Computed values

HfPtSi2 [Cmcm]
functional: r²SCAN
optical dielectric constant (real part, 633 nm): 0.66
absorptive part ε2 of the complex permittivity for 633 nm light: 24

TiRhPdAl [I-4m2]
functional: r²SCAN
optical dielectric constant (real part, 633 nm): 8.7
absorptive part ε2 of the complex permittivity for 633 nm light: 22

ZnInGa2 [P21/m]
functional: r²SCAN
optical dielectric constant (real part, 633 nm): -42
absorptive part ε2 of the complex permittivity for 633 nm light: 28

YSiB [P-6m2]
functional: r²SCAN
optical dielectric constant (real part, 633 nm): 3.1
absorptive part ε2 of the complex permittivity for 633 nm light: 21

HfZrMoRh [P4mm]
functional: r²SCAN
optical dielectric constant (real part, 633 nm): -2.2
absorptive part ε2 of the complex permittivity for 633 nm light: 22

Ba2Pt4SnAs3 [P-4m2]
functional: r²SCAN
optical dielectric constant (real part, 633 nm): -2.4
absorptive part ε2 of the complex permittivity for 633 nm light: 12

Sr6Ag5Ga [Immm]
functional: r²SCAN
optical dielectric constant (real part, 633 nm): -1.5
absorptive part ε2 of the complex permittivity for 633 nm light: 6.2

Y2Fe5C4 [Fmmm]
functional: r²SCAN
optical dielectric constant (real part, 633 nm): 7.6
absorptive part ε2 of the complex permittivity for 633 nm light: 20

SrAg4Bi [F-43m]
functional: r²SCAN
optical dielectric constant (real part, 633 nm): -4.5
absorptive part ε2 of the complex permittivity for 633 nm light: 25

Sc3Zr4TaN8 [R-3m]
functional: r²SCAN
optical dielectric constant (real part, 633 nm): -9.7
absorptive part ε2 of the complex permittivity for 633 nm light: 1.5

YGa2 [P6/mmm]
functional: r²SCAN
optical dielectric constant (real part, 633 nm): 6.7
absorptive part ε2 of the complex permittivity for 633 nm light: 14

BaPdAl [Pbcm]
functional: r²SCAN
optical dielectric constant (real part, 633 nm): -4.7
absorptive part ε2 of the complex permittivity for 633 nm light: 19

Sc2CuSi3 [Fmmm]
functional: r²SCAN
optical dielectric constant (real part, 633 nm): 5.3
absorptive part ε2 of the complex permittivity for 633 nm light: 27

Y6Ge2SbS3 [C2/m]
functional: r²SCAN
optical dielectric constant (real part, 633 nm): 5.8
absorptive part ε2 of the complex permittivity for 633 nm light: 9.5

MoCr [Imma]
functional: r²SCAN
optical dielectric constant (real part, 633 nm): 4.3
absorptive part ε2 of the complex permittivity for 633 nm light: 47

Y5Ga2Sn2 [Cmce]
functional: r²SCAN
optical dielectric constant (real part, 633 nm): -1.7
absorptive part ε2 of the complex permittivity for 633 nm light: 12